compound & system & functional & remark & result \\
\hline
bare Ru(0001) & C atom (in CH3; bonded to 3 H, and to 3 Ru of the surface) of reacted SiMe3(NHSiMe3) (split into C5H16NSi2 (on Ru) and CH3 (on Ru)), coverage 0.99 per nm² & RPBE ΔSCF on r2SCAN+rVV10 geometries & not checked against measurements; other products may be lower & core-level C 1s binding-energy shift (relative to C bonded to 3 H and Si in gaseous SiMe3(NHSiMe3), after adding the adsorbate-free surface's work function) -0.16 eV \\
(2×2) phase of fcc-site O on Ir(111) at 1/4 ML coverage & C atom (bonded to O, and to Ir of the surface) of intact adsorbed CO, coverage 0.98 per nm² & r2SCAN ΔSCF on r2SCAN+rVV10 geometries & not checked against measurements & core-level C 1s binding-energy shift (relative to C bonded to O in gaseous CO, after adding the adsorbate-free surface's work function) -4.55 eV; initial-state part of the C 1s shift (relative to C bonded to O in gaseous CO, after adding the adsorbate-free surface's work function) 1.19 eV; final-state (screening) part of the C 1s shift (relative to C bonded to O in gaseous CO, after adding the adsorbate-free surface's work function) -5.74 eV \\
uncovered (110) face of molybdenum & C atom (in C8H10O2Ru; bonded to O and Ru, and to 3 Mo of the surface; one of 2 alike) of reacted tricarbonyl(2,3-dimethylbutadiene)ruthenium (split into C8H10O2Ru (on Mo) and CO (on Mo)), coverage 0.89 per nm² & RPBE ΔSCF on r2SCAN+rVV10 geometries & not checked against measurements; other products may be lower & core-level C 1s binding-energy shift (relative to C bonded to O and Ru in gaseous Ru(dmbd)(CO)3, after adding the adsorbate-free surface's work function) -3.69 eV \\
amorphous InGaZnO4 with 6.9 OH per nm² & C atom (in a molecule with no bond to the surface; bonded to H, 2 C and Ru; one of 8 alike) of intact adsorbed Ru(EtCp)2, coverage 0.86 per nm² & r2SCAN ΔSCF on r2SCAN+rVV10 geometries & not checked against measurements; one small patch, and a learned potential made the glass; the surface is metastable, as it has a lower form & core-level C 1s binding-energy shift (relative to C bonded to H, 2 C and Ru in gaseous Ru(EtCp)2, 1.43, 1.43 and 2.18 Å from its heavy neighbours) -0.51 eV; initial-state part of the C 1s shift (relative to C bonded to H, 2 C and Ru in gaseous Ru(EtCp)2, 1.43, 1.43 and 2.18 Å from its heavy neighbours) 0.44 eV; final-state (screening) part of the C 1s shift (relative to C bonded to H, 2 C and Ru in gaseous Ru(EtCp)2, 1.43, 1.43 and 2.18 Å from its heavy neighbours) -0.95 eV \\
clean RuAl(110) slab & C atom (in C6H15O3Si; bonded to 2 H, O and C; one of 3 alike) of reacted Si(OEt)4 (split into C6H15O3Si (on Al and Ru) and C2H5O (on Al and Ru)), coverage 1.00 per nm² & r2SCAN ΔSCF on r2SCAN+rVV10 geometries & not checked against measurements; other products may be lower & core-level C 1s binding-energy shift (relative to C bonded to 2 H, O and C in gaseous Si(OEt)4, after adding the adsorbate-free surface's work function) -0.58 eV; initial-state part of the C 1s shift (relative to C bonded to 2 H, O and C in gaseous Si(OEt)4, after adding the adsorbate-free surface's work function) 1.54 eV; final-state (screening) part of the C 1s shift (relative to C bonded to 2 H, O and C in gaseous Si(OEt)4, after adding the adsorbate-free surface's work function) -2.12 eV \\
hydroxylated monoclinic HfO2(-111), with 2.3 terminal OH and 2.3 bridging OH per nm² & C atom (in C10H31N5Ta; bonded to 3 H and N; one of 10 alike) of reacted Ta(NMe2)5 (turned into C10H31N5Ta (with H from the slab, on Hf and O)), coverage 0.76 per nm² & r2SCAN ΔSCF on r2SCAN+rVV10 geometries & not checked against measurements; other products may be lower & core-level C 1s binding-energy shift (relative to C bonded to 3 H and N in gaseous Ta(NMe2)5) -0.61 eV; initial-state part of the C 1s shift (relative to C bonded to 3 H and N in gaseous Ta(NMe2)5) 0.59 eV; final-state (screening) part of the C 1s shift (relative to C bonded to 3 H and N in gaseous Ta(NMe2)5) -1.20 eV \\
hydroxylated α-Al2O3(0001), with 15.3 bridging OH per nm² & C atom (in C3H7AlO; bonded to 3 H and C; one of 2 alike) of the adsorbed product of the step O-H* + O-AlMe(OiPr)* → (O)2Al(OiPr)* + CH4 (earlier: AlMe2(OiPr) monomer binds at O-H and loses Me as CH4), coverage 0.73 per nm² & HSE06 ΔSCF on r2SCAN+rVV10 geometries & not checked against measurements; the product may have lower forms & core-level C 1s binding-energy shift (relative to C bonded to 3 H and C in gaseous AlMe2(OiPr)) -1.10 eV \\
α-cristobalite SiO2(101) with 4.9 single silanols per nm² & C atom (in C6H15HfN2; bonded to 3 H and C; 2.5 Å above the adsorbate-free surface's top heavy atom) of the adsorbed product of the step O-Hf(NEtMe)3* → O-Hf(NEtMe)(NMeCHMe)* + HNEtMe (earlier: Hf(NEtMe)4 binds at O-H and loses NEtMe as HNEtMe), coverage 0.61 per nm² & r2SCAN ΔSCF on r2SCAN+rVV10 geometries & not checked against measurements; the product may have lower forms & core-level C 1s binding-energy shift (relative to C bonded to 3 H and C in gaseous Hf(NEtMe)4) -0.81 eV; initial-state part of the C 1s shift (relative to C bonded to 3 H and C in gaseous Hf(NEtMe)4) -0.17 eV; final-state (screening) part of the C 1s shift (relative to C bonded to 3 H and C in gaseous Hf(NEtMe)4) -0.64 eV \\
SiO2/4H-SiC stack with (0001) and (000-1) interfaces (model 3) & added C atom (bonded to 1 O at 1.36 Å, 1 C at 1.45 Å and 1 Si at 1.95 Å; 0.4 Å into the amorphous SiO2 from the interface at the C face (000-1) of 4H-SiC) at interstitial C (charge -1; spin moment 1 μB; 0.4 Å into the amorphous SiO2 from the interface at the C face (000-1) of 4H-SiC) in a stack & r2SCAN ΔSCF on HSE06 geometries & atoms' shifts narrowly missed their lab check; one small model of the interface; the mean of any spin-split line; a lower structure may be missing; includes this model's interface dipole & core-level C 1s binding-energy shift (relative to the mean line inside the 4H-SiC without the defect) 1.55 eV \\
monoclinic ZrO2 & (Cl_O + C_O) complex, charge -1, on the O site with 4 Zr at 2.15 to 2.27 Å and the O site with 3 Zr at 2.05 to 2.16 Å, atom: C with 4 Zr at 2.14 to 2.19 Å and 2 O at 2.72 to 2.76 Å, part of the defect & PBEsol ΔSCF on r2SCAN geometries & such values missed their lab check; less sure, as charge may have moved towards the hole & core-level C 1s binding-energy shift (relative to interstitial C at charge +4) -10.66 eV \\
clean AlN(10-10) slab & C atom (in CH3; bonded to 3 H, and to Al of the surface) of reacted SiHMe3 (split into C2H7Si (on Al and N) and CH3 (on Al)), coverage 1.08 per nm² & PBEsol ΔSCF on r2SCAN+rVV10 geometries & not checked against measurements; other products may be lower & core-level C 1s binding-energy shift (relative to C bonded to 3 H and Si in gaseous SiHMe3) -1.90 eV \\
4H-SiC & (Vac_C + P_C) complex, 4H polytype, charge +1, on the C site with 4 Si at 1.89 Å and the C site with 4 Si at 1.88 to 1.90 Å, atom: C with 4 Si at 1.89 to 1.96 Å, 3.0 Å from the defect & HSE06 ΔSCF on r2SCAN geometries & such values missed their lab check & core-level C 1s binding-energy shift (relative to the same site in the perfect crystal) 0.65 eV; core-level C 1s binding-energy shift (relative to the mean over C's sites in the perfect crystal) 0.68 eV \\
clean Ge(100)-p(2×2) with buckled dimers & C atom (in C6H18HfN3; bonded to 3 H and N; one of 6 alike) of the adsorbed product of the step Hf(NMe2)4 → Hf(NMe2)3* + NMe2*, coverage 0.78 per nm² & HSE06 ΔSCF on r2SCAN+rVV10 geometries & not checked against measurements; the product may have lower forms & core-level C 1s binding-energy shift (relative to C bonded to 3 H and N in gaseous Hf(NMe2)4) -0.38 eV \\
bare Al(111) & C atom (bonded to 3 H and Si; one of 3 alike) of intact adsorbed SiMe3(NMe2), coverage 0.91 per nm² & r2SCAN ΔSCF on r2SCAN+rVV10 geometries & not checked against measurements; the hole is probably overscreened in this small cell & core-level C 1s binding-energy shift (relative to C bonded to 3 H and Si in gaseous SiMe3(NMe2), after adding the adsorbate-free surface's work function) -0.54 eV; final-state (screening) part of the C 1s shift (relative to C bonded to 3 H and Si in gaseous SiMe3(NMe2), after adding the adsorbate-free surface's work function) -1.78 eV \\
bare GaAs(110) & C atom (bonded to 2 O and C) of intact adsorbed acetic acid, coverage 0.74 per nm² & HSE06 ΔSCF on r2SCAN+rVV10 geometries & not checked against measurements; less sure, as electrons probably drifted into a level that the hole pulls down & core-level C 1s binding-energy shift (relative to C bonded to 2 O and C in gaseous AcOH) -1.43 eV \\
clean MgO(100) slab & C atom (bonded to 3 H and C; one of 2 alike) of intact adsorbed ZnEt2, coverage 0.71 per nm² & r2SCAN ΔSCF on r2SCAN+rVV10 geometries & not checked against measurements & core-level C 1s binding-energy shift (relative to C bonded to 3 H and C in gaseous ZnEt2) -1.33 eV; initial-state part of the C 1s shift (relative to C bonded to 3 H and C in gaseous ZnEt2) -0.39 eV; final-state (screening) part of the C 1s shift (relative to C bonded to 3 H and C in gaseous ZnEt2) -0.94 eV \\
pristine β-Si3N4(0001) & C atom (in C4H11NSi; bonded to 3 H and N; C-N 1.51 Å) of reacted SiMe3(NMe2) (split into C4H11NSi (on N and Si), H (on N) and CH3 (on Si)), coverage 0.67 per nm² & PBEsol ΔSCF on r2SCAN+rVV10 geometries & not checked against measurements; the surface is metastable, as it has a lower form; other products may be lower & core-level C 1s binding-energy shift (relative to C bonded to 3 H and N in gaseous SiMe3(NMe2)) 0.61 eV \\
Si(100)-(2×1) with two H atoms per dimer, one at each end & C atom (in C13H17HfO; bonded to 3 C and Hf; one of 2 alike) of the adsorbed product of the step Si-H* + Hf(MeCp)2Me(OMe) → Si-Hf(MeCp)2(OMe)* + CH4, coverage 0.85 per nm² & r2SCAN ΔSCF on r2SCAN+rVV10 geometries & not checked against measurements; the product may have lower forms & core-level C 1s binding-energy shift (relative to C bonded to 3 C and Hf in gaseous Hf(MeCp)2Me(OMe)) -0.24 eV; initial-state part of the C 1s shift (relative to C bonded to 3 C and Hf in gaseous Hf(MeCp)2Me(OMe)) 1.06 eV; final-state (screening) part of the C 1s shift (relative to C bonded to 3 C and Hf in gaseous Hf(MeCp)2Me(OMe)) -1.30 eV \\
clean TiN(100) slab & C atom (bonded to 3 H and C) of intact adsorbed BuOH, coverage 0.86 per nm² & PBEsol ΔSCF on r2SCAN+rVV10 geometries & not checked against measurements; the hole is probably overscreened in this small cell & core-level C 1s binding-energy shift (relative to C bonded to 3 H and C in gaseous BuOH, after adding the adsorbate-free surface's work function) -1.49 eV \\
uncovered (110) face of tungsten & C atom (in C5MoO5; bonded to O and Mo, and to 3 W of the surface; C-O 1.31 Å, C-Mo 2.17 Å, C-surface W 2.20 to 2.32 Å) of the adsorbed product of the step Mo(CO)6 → Mo(CO)5* + CO*, coverage 0.88 per nm² & RPBE ΔSCF on r2SCAN+rVV10 geometries & not checked against measurements; the product may have lower forms & core-level C 1s binding-energy shift (relative to C bonded to O and Mo in gaseous hexacarbonylmolybdenum, after adding the adsorbate-free surface's work function) -3.75 eV \\
monoclinic HfO2(001) slab confined between the (001) faces of two Ti3AlC electrodes & C atom (bonded to 6 Ti at 2.02 to 2.10 Å; 2.9 Å from the defect's centre; 2.0 Å into the electrode from the electrode's outer plane) at interstitial H (4.1 Å into the electrode from the electrode's outer plane) in a stack & PBEsol ΔSCF on r2SCAN geometries & atoms' shifts narrowly missed their lab check; one small model of the interface; the stack's own moments are left out & core-level C 1s binding-energy shift (relative to the same atom without the defect) 0.03 eV; initial-state part of the C 1s shift (relative to the same atom without the defect) 0.03 eV; final-state (screening) part of the C 1s shift (relative to the same atom without the defect) 0.00 eV \\
surface-hydroxylated anatase TiO2(001) (4.7 OH_t/nm²) & C atom (in C2F3O2; bonded to 2 O and C) of the adsorbed product of the step OH* + CF3COOH → O2CCF3* + H2O, coverage 0.78 per nm² & HSE06 ΔSCF on r2SCAN+rVV10 geometries & not checked against measurements; the real surface's full reconstruction is left out; the product may have lower forms; less sure, as electrons probably drifted into a level that the hole pulls down & core-level C 1s binding-energy shift (relative to C bonded to 2 O and C in gaseous CF3COOH) -1.76 eV \\
uncovered (111) face of rhodium & C atom (bonded to 3 H and C; 3.4 Å above the adsorbate-free surface's top heavy atom; one of 3 alike) of intact adsorbed Si(OEt)4, coverage 1.01 per nm² & RPBE ΔSCF on r2SCAN+rVV10 geometries & not checked against measurements; the hole is probably overscreened in this small cell & core-level C 1s binding-energy shift (relative to C bonded to 3 H and C in gaseous Si(OEt)4, after adding the adsorbate-free surface's work function) -0.28 eV \\
clean (001)-oriented C54 TiSi2 surface & C atom (in C4H10Ga; bonded to 3 H and C; one of 2 alike) of reacted GaEt3 (split into C4H10Ga (on Si and Ti) and C2H5 (on Si and Ti)), coverage 0.64 per nm² & r2SCAN ΔSCF on r2SCAN+rVV10 geometries & not checked against measurements; the thin slab distorts; the surface is metastable, as it has a lower form; other products may be lower & core-level C 1s binding-energy shift (relative to C bonded to 3 H and C in gaseous GaEt3, after adding the adsorbate-free surface's work function) -1.27 eV; initial-state part of the C 1s shift (relative to C bonded to 3 H and C in gaseous GaEt3, after adding the adsorbate-free surface's work function) 0.61 eV; final-state (screening) part of the C 1s shift (relative to C bonded to 3 H and C in gaseous GaEt3, after adding the adsorbate-free surface's work function) -1.88 eV \\